the gas-phase dissociative electron attachment e⁻ + n-C6H14 → nBu⁻ + C2H5, parent molecule: hexane / CCSD(T)//ωB97X-D3(BJ) (remark: not checked against measurements) / E_th (thermochemical, 0 K) 3.73 eV
initially bare monoclinic HfO2(-111), after adsorbing 6.9 HF per nm², 1.31 nm² cell / HSE06//r2SCAN+rVV10 (remark: a rebuilt layer, which a real surface needn't reach) / change in vacuum level on surface modification, aligned to the potential in the slab interior 0.53 eV
sinoite (Si2N2O), N_O–H_i pair, charge -1, spin 1/2, about Cs symmetry, nucleus: O with 2 Si at 1.62 Å, 3.44 Å from the atom with the most spin / r2SCAN on HSE06 geometries (remark: this charge is never the stable one; in a test radical the isotropic part was over 25% off the all-electron value) / ¹⁷O Fermi contact term -28.5 MHz / uniaxial hyperfine constant b of the oxygen-17 nucleus (A∥ = a + 2b) -4.18 MHz
Hf_Al in NiAl(110) (Al/Ni-terminated, site depth 4.2 Å) / rev-vdW-DF2 / h_Hf above the clean-surface top atomic plane -4.10 Å / off-site displacement of Hf 0.07 Å / d_min(Hf–Ni) 2.55 Å / d_min(Hf–Al) 2.92 Å / Bader charge on Hf 1.30 e / greatest distance moved by a host atom 0.14 Å